Calculated properties

| crystal | system | theory | remark | electron affinity [eV] |
|---|---|---|---|---|
| Cd2ZnCl6 | atomically thin sheet | DFT-LDA | - | 3.84 |
| LiO4Cl | atomically thin sheet | DFT-LDA | - | 1.98 |
| NbSeI2 | sheet | DFT (PBE) | - | 4.52 |
| GeP | atomically thin sheet | SCAN | - | 3.98 |
| AlIn4GaTe3Se3 | atomically thin sheet | DFT (PBEsol) | doubtful | 3.87 |
| Zr3SnS8 | atomically thin sheet | r2SCAN meta-GGA | - | 6.41 |
| VS2 | atomically thin sheet, biaxial in-plane strain ε = +2.4% | r2SCAN meta-GGA | doubtful | 5.70 |
| WMoSe4 | atomically thin sheet, biaxial in-plane strain ε = +1% | DFT (PBE) | - | 3.91 |
| GeCl2 | atomically thin sheet | DFT (PBEsol) | - | 4.35 |
| GeSe | atomically thin sheet, biaxial in-plane strain ε = +3% | DFT (PBEsol) | - | 3.64 |
| ZrSSe | atomically thin sheet, biaxial in-plane strain ε = +1% | DFT (PBEsol) | doubtful | 5.21 |
| SnBiSbTe4 | atomically thin sheet | DFT (PBE) | - | 4.35 |
| GeSb2Se2Te2 | atomically thin sheet, biaxial in-plane strain ε = +1.5% | RPBE | doubtful | 5.31 |
| SnBi2Te4 | atomically thin sheet, in the GeBi2Te4 lattice | DFT (PBEsol) | - | 4.09 |
| InS | atomically thin sheet, biaxial in-plane strain ε = +1.5% | PBEsol+D3 | - | 4.56 |
| WSeS | atomically thin sheet, +2.25% uniaxial strain along the shortest lattice vector | DFT (PBE) | doubtful | 3.72 |
| GeS | atomically thin sheet | DFT (PBEsol) | doubtful: it relaxed to a cell whose proportions differ from the given one's by over 8% | 3.38 |
| GeSb2Se4 | sheet | MS2 | doubtful | 5.46 |
| SnGeSb4Te8 | atomically thin sheet | HSE03 | - | 4.24 |
| MoO3 | atomically thin sheet | DFT-LDA | - | 6.95 |
| Sn3S4Se2 | atomically thin sheet, in-plane uniaxial ε = +1.5%, ⊥ shortest lattice translation, other dimensions kept constant | PBE+D3(BJ) | - | 5.20 |
| GeSb2Te4 | atomically thin sheet | PBE0@PBE | doubtful | 4.34 |
| GeSSe | sheet, -1.5% biaxial strain in its plane | PW91 | doubtful | 5.88 |
| Sn2S3Se | sheet | DFT (PBE) | doubtful | 5.39 |
| BiSb3Se4Te2 | atomically thin sheet, biaxial in-plane strain ε = -0.8% | r²SCAN+rVV10 | - | 4.67 |
| In8Te2Se5S | atomically thin sheet, -1.5% in-plane uniaxial strain perpendicular to the shortest lattice vector | HSE06@PBE | - | 3.90 |
| In3Al2GaSe6 | atomically thin sheet | DFT (PBEsol) | doubtful | 4.33 |
| TiSn2S6 | sheet, -1.5% biaxial strain in its plane | DFT (PBEsol) | - | 5.75 |
| Sb2SeTe2 | atomically thin sheet, biaxial in-plane strain ε = -1.5% | DFT (PBEsol) | doubtful | 4.44 |
| ZrTiSnSe6 | atomically thin sheet | HSE06 hybrid DFT | - | 5.22 |
| Sn2GeSe6 | atomically thin sheet, biaxial in-plane strain ε = +1.5% | DFT (PBEsol) | - | 5.48 |
| Bi3SbTe6 | sheet | DFT (PBEsol) | - | 4.42 |